DFT results

[r2SCAN meta-GGA] La2Rh3Au4 (space group Fmmm): plasma frequency = 3.04 eV, rms Fermi velocity = 3.52 ×10⁵ m/s, resistivity times mean free path = 21.8 ×10⁻¹⁶ Ω m², lowest plasma frequency = 2.80 eV, highest plasma frequency = 3.22 eV, resistivity times mean free path along best axis = 20.5 ×10⁻¹⁶ Ω m²